First-principles data

* adsorbate-free (111) surface of CoSi2 with Si/Co/Si as its top three atomic layers, I atom (bonded to Ti) of intact adsorbed TiI4, 0.91 nm⁻² coverage: PBEsol ΔSCF on r2SCAN+rVV10 geometries (remark: not checked against measurements; partly dissociated, with a bond stretched by over 18%; at best metastable, as a reacted form is lower) core-level I 3d5/2 binding-energy shift (relative to I bonded to Ti in gaseous titanium tetraiodide, after adding the adsorbate-free surface's work function) -1.83 eV
* hydrogen-covered GaN(000-1), neutral Sn atom on Ga's site, 3/4 ML H, 1.05 nm² supercell: r2SCAN+rVV10 (remark: the polar slab has an unscreened field) average Sn–host bond length for Sn in the second atomic layer 2.06 Å, average tin–host bond distance in the fourth atomic layer 2.06 Å, mean distance from tin in the sixth atomic layer to its bonded host neighbours 2.05 Å
* interstitial F in the Mo(100) subsurface, F: 1.3 at./nm², strongest-binding site 2.15–4.3 Å deep: rev-vdW-DF2 (remark: this method missed its lab check on pure metals) absorption energy E_abs of F referenced to HF(g) − 1/2 H2(g) (negative when exothermic) 4.05 eV, energy difference ΔE with respect to F at the surface adsorption site 5.73 eV
* quartz (silica) (P3221, #154), point defect Pb_{Si}, charge -1, spin 1/2, about C1 symmetry, nucleus: O with 1 Si at 1.57 Å and 1 Pb at 2.11 Å, 2.11 Å from the atom with the most spin: hybrid DFT (HSE06) oxygen-17 hyperfine interaction tensor eigenvalue closest to zero -56.5 MHz, ¹⁷O A-tensor eigenvalue of intermediate magnitude -56.7 MHz, principal component of A(¹⁷O) with the largest absolute value -86.1 MHz, core contribution to the ¹⁷O Fermi contact term 6.85 MHz
* Si (silicon), Zn_{Si}–C_{i}, net magnetization 0 μB (q = 0), 1 μB (q = -1), metastable geometry for q = 0: DFT (r2SCAN) (remark: the same atoms are lower as another defect; such barriers missed their lab check, and real ones can be far lower) electron capture barrier Eb (classical, CCD, initial charge state q = 0) 0.67 eV, Marcus electron-capture barrier, q = 0 0.56 eV, classical h⁺ capture barrier (CCD curve crossing, q_initial = -1) 0.61 eV, Marcus hole-capture barrier, q = -1 0.43 eV
* TaB2 (tantalum diboride) (P6/mmm, #191), vacancy-mediated Rh diffusion, substituting for Ta, as a complex with a vacant Ta site: DFT (r2SCAN) (remark: not checked against measurements; the ideal crystal is unstable in this method; activation energies built on it missed their lab check) Em in the (001) plane 4.67 eV, upper limit on the migration energy for diffusion in all three dimensions 7.72 eV, energy of the highest solute–vacancy exchange transition state above the lowest-energy solute–vacancy pair 1.40 eV
* alpha-quartz GeO2 (P3121), Si on Ge's site next to Y on Ge's site, charge 0, spin 1/2, about C1 symmetry, nucleus: Si with 4 O at 1.58 to 1.64 Å, part of the defect, 3.66 Å from the atom with the most spin: hybrid DFT (HSE06) (remark: a lower, rearranged state exists; the isotropic part lacks core polarization) weakest principal silicon-29 hyperfine coupling -0.20 MHz, median-magnitude eigenvalue of A(²⁹Si) 0.69 MHz, ²⁹Si A-tensor eigenvalue of greatest magnitude 0.71 MHz
* non-crystalline In-Zn oxide of metal composition In:Zn = 1:5, O atom (bonded to 4 Zn; 3.13 Å from the defect) at an O vacancy (charge 0; the missing O was bonded to 1 In and 3 Zn; nearest metals Zn at 1.3 Å, Zn at 1.5 Å, Zn at 2.1 Å, In at 2.6 Å and In at 3.4 Å): DFT (r2SCAN) (remark: not checked against measurements; a learned potential made the glass; includes a lasting rearrangement of the glass; with the core hole its sign may differ) initial-state O 1s core-level binding energy shift relative to the O average in the defect-free film 0.21 eV, defect-induced initial-state shift in the O 1s binding energy of the same atom 0.18 eV
* c-boron nitride, C_{B}–S_{N}, charge +1, spin 1/2, about C3v symmetry, nucleus: C with 3 N at 1.46 Å and 1 S at 1.99 Å, part of the defect and with the most spin: r2SCAN on HSE06 geometries atomic spin population (Voronoi partitioning) 0.491 electrons
* gas-phase oxidative addition of H2S to Rh(CH2CHCH2)(CO) to form RhH(CH2CHCH2)(SH)(CO): transition-state theory with Eckart tunneling on ωB97M-V//ωB97X-D3(BJ) (remark: this method missed its lab check on rates; in ωB97M-V at 300 °C it's limited by collisions, so only an upper bound; part of the path wasn't followed, so the barrier may be higher; overstated, as the saddle lies below the reactants; may be far slower at low pressure) common logarithm of the limiting high-pressure reaction probability per collision at 100 °C 0.0, common logarithm of the limiting high-pressure reaction probability per collision at 200 °C 0.0, common logarithm of the limiting high-pressure reaction probability per collision at 300 °C 0.0, common logarithm of the limiting high-pressure reaction probability per collision at 400 °C 0.0
* GaP (gallium phosphide), point defect Ar_{i}: DD-RSH-CAM (remark: the carriers may be the host's own; a lower state may be missing; this method missed its lab check) (2+/0) defect level above the top of the valence band 0.74 eV, (2+/0) defect level below the bottom of the conduction band 1.57 eV
* C on Si's site near the interface of nitrided SiO2 on the polar faces of 4H-SiC, 4H-SiC (0001) Si-face/SiO2 after nitridation, interface 1, 5.8 Å into the 4H-SiC: DFT (r2SCAN) (remark: one site in one model; one charge is only metastable; the same calculation in HSE06 missed its lab check) thermodynamic transition level ε(+1/0) relative to the 4H-SiC valence band maximum -0.28 eV, thermodynamic transition level ε(0/-1) relative to the 4H-SiC valence band maximum 2.95 eV, thermodynamic transition level ε(0/-2) relative to the 4H-SiC valence band maximum 2.96 eV, thermodynamic transition level ε(-1/-2) relative to the 4H-SiC valence band maximum 2.96 eV